## SiO2 on Si0.75Ge0.25(110) strained to Si, Si dangling bond (backed by three Si, a centre of the Pb family) near the interface, 0.9 Å into the Si0.75Ge0.25 from interface 1, total charge 0, reaction: Si• + H2O → Si-OH + H
r2SCAN+rVV10 + transition-state theory with a kT/h prefactor results
remark: one path at one site in one model; the bonds that change differ from those named; the released atom ends up bonded, not free; not checked against measurements
decadic logarithm of the ZPVE-corrected rate constant of the reverse reaction in s⁻¹ at 125 °C: 4.9
decadic logarithm of the ZPVE-corrected rate constant of the reverse reaction in s⁻¹ at 400 °C: 8.4

## the reaction Ru(dmbd)(CO)3* → Ru(dmbd)(CO)2* + CO* on Ru(0001) precovered with 5.0 O per nm², 1.59 nm² cell, dmbd: 2,3-dimethylbutadiene
rev-vdW-DF2 results
TS Ru···C distance (bond cleavage): 2.66 Å
abs(ν_imag) at the TS, rigid slab: 95 cm⁻¹
q_ads(TS), net Bader charge: -0.95 e
ZPE(TS) − ZPE(reactant state): 0.00 eV

## Y₅Pt₃ in P6₃/mcm, crystal structure from r2SCAN
DFT (PBEsol) results
(ρ₀λ)_a, constant mean free path: 29.4 ×10⁻¹⁶ Ω m²
ρ₀λ product along c (constant mean free path approximation): 12.9 ×10⁻¹⁶ Ω m²
resistivity × mean free path (constant MFP, based on direction-averaged conductivity): 20.6 ×10⁻¹⁶ Ω m²

## amorphous InGaZnO_x (In/Ga/Zn molar ratio 1/1/2), Ga atom (bonded to 4 O; 3.41 Å from the defect) at an O vacancy (charge 0; the missing O was bonded to 1 In and 2 Ga; nearest metals Ga at 1.5 Å, Ga at 1.6 Å, In at 2.3 Å, Zn at 3.1 Å and Ga at 3.4 Å)
DFT (r2SCAN) results
remark: such values missed their lab check; a learned potential made the glass
⁷¹Ga QCC (C_Q): -4.2 MHz
EFG asymmetry parameter η: 0.81

## formation of VO(SiH₂Cl)Cl₂ from VOCl₃ and SiH₂ via gas-phase insertion
transition-state theory with Eckart tunneling on CCSD(T)//ωB97X-D3(BJ) results
remark: the same calculation in ωB97M-V missed its lab check on rates; overstated, as the saddle lies below the reactants; may be far slower at low pressure; its basis overbinds saddles with such heavy atoms, so the barrier is probably too low
log10 of the high-pressure-limit rate constant (cm³ molecule⁻¹ s⁻¹) at 100 °C: -11.0
log10 of the high-pressure-limit rate constant (cm³ molecule⁻¹ s⁻¹) at 200 °C: -11.5
log10 of the high-pressure-limit rate constant (cm³ molecule⁻¹ s⁻¹) at 300 °C: -11.8
log10 of the high-pressure-limit rate constant (cm³ molecule⁻¹ s⁻¹) at 400 °C: -11.9

## cubic HfO₂ (111) slab model (space group P-43m, 5 cation layers, no substrate), 44 Å² surface cell, 2 H₂O added to each of the top and bottom faces
r2SCAN on r2SCAN+rVV10 geometries results
remark: not checked against measurements; the film left that phase as it relaxed, and what it became depends on the search
surface excess energy per unit area relative to the parent crystal and gaseous H₂O at 0 K, averaged over both sides: 0.089 J m⁻²
ΔE vs. bulk m-phase (P21/c) and free H₂O at 0 K: 201.0 meV per cation

## gas-phase dissociative ionization e⁻ + CH2OMe → OCH3⁺ (rearranged) + CH2 + 2 e⁻, parent molecule: methoxymethyl radical
r2SCAN-D4//ωB97X-D3(BJ) results
remark: not checked against measurements
minimum energy thermochemically required for the reaction at 0 K: 11.34 eV

## the gas-phase dissociative ionization e⁻ + nPrCHO → CH2CHO⁺ (rearranged) + C2H5 + 2 e⁻, parent molecule: butanal
B2GP-PLYP-D3(BJ)//ωB97X-D3(BJ) results
remark: this method's mean absolute error is over its lab check's limit
minimum energy thermochemically required for the reaction at 0 K: 12.49 eV

## MoO₂Cl₂···NH₃ reactant complex on the gas-phase addition pathway to Mo(NH₂O)(OH)Cl₂, singlet spin state
PBE0-D3(BJ)//ωB97X-D3(BJ) results
remark: not checked against measurements
enthalpy relative to the separated reactants at 298 K: -68.1 kJ/mol

## porous methylated silica glass (SiCOH) containing two CH3 groups per three Si (modeled by Si₂₇C₁₈O₄₅H₅₄), reaction Si-O + NH3 → Si-NH2 + H-O of one molecule with one Si-O bond, scission of a representative 1.63 Å bond, with 4 O around the attacked silicon and 2 Si subtending 137° at the leaving oxygen
r2SCAN on r2SCAN+rVV10 geometries results
remark: the same calculation in r2SCAN+rVV10 missed its lab check on reaction energies; the glass is a bond-switching model
energy change on reaction, starting from the free gas and the gas-free glass (negative when favoured): 0.68 eV

## α-cristobalite SiO₂(101) slab with single (Q3) silanols at a coverage of 4.9 nm⁻², surface O atom (bonded to H, and to C of the adsorbate; accepting an H bond from O, donating an H bond to O; 1.3 Å above the adsorbate-free surface's top heavy atom) beside reacted COF2 (turned into CHF2O2 (with OH from the slab, on Si)), surface concentration Γ = 0.61 nm⁻²
r2SCAN on r2SCAN+rVV10 geometries results
remark: other products may be lower
atoms-in-molecules (AIM) charge on O in the ground state: -1.23 e
Q_Bader of O (final state, incl. core-hole charge): -0.71 e

## gaseous SnCl3(SMe)⁺, doublet, cation of: trichloro(methanethiolato)tin
ωB97X-D3(BJ) results
charge on the Sn atom from Hirshfeld population analysis (HPA): 0.61 e
minimum Hirshfeld atomic charge q(Cl): -0.06 e
highest Hirshfeld charge on any Cl atom: -0.04 e
Hirshfeld charge on the methanethiolato ligand: 0.55 e
Hirshfeld atomic spin population of tin: 0.03
lowest Hirshfeld atomic spin density among the Cl atoms: 0.00

## lone Pt adatom at a B-type step edge on the Pt(111) surface
transition-state theory on PBEsol results
remark: the same calculation in r2SCAN+rVV10 missed its lab check on barriers
jump rate per path over the step edge to the lower terrace at 25 °C: 1.8 s⁻¹
jump rate per path over the step edge to the lower terrace at 100 °C: 470 s⁻¹
jump rate per path over the step edge to the lower terrace at 250 °C: 270000 s⁻¹
jump rate per path over the step edge to the lower terrace at 400 °C: 9.1e+06 s⁻¹

## amorphous In-Ga-Zn oxide (In:Ga:Zn = 1:3:6), O atom (bonded to 1 Ga and 3 Zn; 2.85 Å from the defect) at interstitial H (charge -1; as H on metal; nearest metals Zn at 1.6 Å, Zn at 1.7 Å, Zn at 2.7 Å, Zn at 3.0 Å and Zn at 3.0 Å)
HSE06 on r2SCAN geometries results
remark: such values missed their lab check; a learned potential made the glass; usually not the lowest form at this charge; the sign means little, as η is near 1
C_Q (e²qQ/h) of ¹⁷O: -1.89 MHz

## oxygen interstitial defect in a-In-Zn-O, In/Zn = 1/2, at a site where it rests at charge 0 as a peroxide ion, with O bonded to In at 2.23 Å, In at 2.32 Å, and O bonded to In at 2.19 Å, In at 2.29 Å, In at 2.41 Å, Fermi level at the conduction band minimum, against ½O2
hybrid DFT (HSE06) results
remark: a learned potential made the glass; not checked against measurements, and a related check on crystals missed; a single hole may be bound too weakly; one site in one model
ΔE_f (charge -1): 0.48 eV

## reaction of HF with Sc(OH)₂(H₂O)–NHSc(OH)₂(H₂O) (model compound for ScN) that cleaves the Sc–N linkage in aqueous solution, plus 3 explicit H2O, etchant conc. 1 M, route beginning with attachment of the incoming group to the metal
r2SCAN-D4/SMD//B3LYP-D4 results
remark: this method missed its lab check; includes the metal's uptake of water; the metal may hold too few waters; forms with a further bridge, which can be much lower, were left out
Gibbs energy change ΔG for forming the prereaction complex from the separated reactants at 25 °C: -91.4 kJ/mol
ΔG‡(TS1) vs. separated reactants (Sc–F formation, 25 °C): -47.4 kJ/mol
Gibbs free energy of the intermediate (bond intact, new non-water ligand on the metal) relative to the separated reactants at 25 °C: -112.0 kJ/mol
relative Gibbs energy of TS2 (Sc-N cleavage and H transfer, 25 °C, separated reactants = 0): -55.5 kJ/mol
relative Gibbs energy of the post-reaction complex (25 °C, separated reactants as zero): -150.3 kJ/mol